Simulation summary

Mo<sub>2</sub>CsBr<sub>6</sub>Cl in I4<sub>1</sub>/amd, #141 by r2SCAN+U -> maximum magnetic moment on an individual atom 2.24 μB, J<sub>s</sub> 0.00 T, ferromagnetic stabilization energy relative to the lowest competing magnetic order -20 meV per magnetic atom
TiPbO<sub>2</sub> in Cmcm, #63 by r2SCAN+U+rVV10 -> ρ<sub>calc</sub> 7.25 g/cc, formation energy ΔE<sub>cp</sub> relative to the most competing phases 62 meV atom⁻¹, DOS at the Fermi level 0.19 per eV per atom